First-principles data

## Na(110)/Mg₃Sb₂(101̄1) stack
r2SCAN+rVV10 results
remark: this method failed a lab check: work of separation
W_sep: 0.563 J/m²

## film of Co₂MnGe(110) on Na₂Se(110), fit 2
r2SCAN+rVV10 with HSE06 band edges results
remark: this method failed a lab check: a barrier's change between two metals on one substrate
n-type Schottky barrier: 0.274 eV
p-type Schottky barrier: 2.67 eV

## TiSi₂(010) [Cmcm]/RuGe(100) stack
r2SCAN+rVV10 results
shortest film–substrate distance: 2.37 Å
interface dipole (ID): -0.180 eV

## TaOsTe₄ homobilayer
r2SCAN+rVV10 results
remark: this method failed a lab check: work of separation
work of separation W_sep: 0.361 J/m²

## cubic Ti₆Ga₂O (Fm3̄m, #225)
r²SCAN results
bulk modulus B: 146 GPa

## R32 Ni3Se2(10-11) on Ia-3 Gd2O3(110)
r2SCAN+rVV10 with HSE06 band edges results
remark: this method failed a lab check: a barrier's change between two metals on one substrate; 4f levels left out
n-type Schottky barrier: 2.71 eV
p-type Schottky barrier: 2.69 eV

## ZrGe₂(010)/PbS(100) stack
r2SCAN+rVV10 results
shortest film–substrate distance: 2.56 Å
interface dipole (ID): -0.194 eV

## SnSe(010) [Cmcm]/SiB₃(010) stack, fit 2
r2SCAN+rVV10 with HSE06 band edges results
Ev(SnSe) - Ev(SiB₃): 0.962 eV
Ec(SnSe) - Ec(SiB₃): -0.738 eV

## GeS/HfSe₃ van der Waals heterostructure
r2SCAN+rVV10 with HSE06 band edges results
remark: this method failed a lab check: barrier for holes
Ev(HfSe₃) - Ev(GeS): -0.197 eV

## Hf₃Si₂(110)/AgAlSe₂(101) stack
r2SCAN+rVV10 results
remark: this method failed a lab check: work of separation
W_sep: 2.48 J/m²

## LaS(100)/SrNb₄O₆(001) stack
r2SCAN+rVV10 results
W_sep: 2.24 J/m²
shortest film–substrate distance: 2.58 Å
ΔΦ (LaS relative to SrNb₄O₆): -0.950 eV

## Ti₃SnC₂ MAX phase
r²SCAN results
mean atomic volume: 13.3 Å³/atom

## ML Bi₂Se₃/CoSi₂(110) interface
r2SCAN+rVV10 results
remark: the sheet didn't stay whole
unrelaxed W_sep: 1.56 J/m²
interlayer spacing at the contact: 2.26 Å
work function Φ of the contact: 4.99 eV
ΔE_vac on adding the sheet: 0.00347 eV

## Ru₇B₃(112̄0)/BeO₂H₂(001) stack
r2SCAN+rVV10 results
shortest film–substrate distance: 2.15 Å
interface dipole (ID): 0.853 eV

## F-43m BeS(110) on F-43m BAs(110)
r2SCAN+rVV10 results
W_sep: 2.14 J/m²
shortest film–substrate distance: 1.97 Å
interface dipole (ID): -0.948 eV

## Tl/InAs(001) contact
r²SCAN results
energy per unit interface area: 0.561 J/m²

## cubic GeTe(100)/AgCl(100) stack
r2SCAN+rVV10 with HSE06 band edges results
Ev(GeTe) - Ev(AgCl): 1.20 eV
Ec(GeTe) - Ec(AgCl): -0.878 eV

## SnO(001)/AlP(100) stack
r2SCAN+rVV10 with HSE06 band edges results
Ev(SnO) - Ev(AlP): 0.583 eV
Ec(SnO) - Ec(AlP): -1.44 eV

## Im-3m V(110) on Fm-3m CaF2(111)
r2SCAN+rVV10 results
remark: this method failed a lab check: work of separation
W_sep: 0.680 J/m²

## Sr₂Ta₂O₇(010)/GaAs(110) stack
r2SCAN+rVV10 results
W_sep: 0.788 J/m²
shortest film–substrate distance: 2.09 Å
interface dipole (ID): -1.59 eV

## tetragonal ZrO₂(100)/rhombohedral Ga₂O₃(011̄2) stack, fit 3
r2SCAN+rVV10 with HSE06 band edges results
Ev(ZrO₂) - Ev(Ga₂O₃): 0.214 eV
Ec(ZrO₂) - Ec(Ga₂O₃): 1.27 eV
observed: the interface of ZrO2 with Ga2O3: valence band offset = 0.3 eV (ZrO2's edge is the higher, single crystal, ZrO2 by ALD, XPS Kraut method), conduction band offset = 1.2 eV (ZrO2's edge is the higher, single crystal, ZrO2 by ALD, XPS Kraut method)

## RbCl(110)/TlCl(110) stack
r2SCAN+rVV10 results
W_sep: 0.403 J/m²
shortest film–substrate distance: 3.11 Å
interface dipole (ID): -0.717 eV

## Bi₂Te₃(0001)/BaMg₂As₂(0001) stack
r2SCAN+rVV10 results
W_sep: 0.483 J/m²
shortest film–substrate distance: 2.94 Å
interface dipole (ID): 0.450 eV

## α-tantalum hemicarbide
r²SCAN results
energy released upon reaction with solid Ni: 0.24 eV per Ni atom
relative mass increase Δm/m0 for the first Ni uptake step: 31.4 %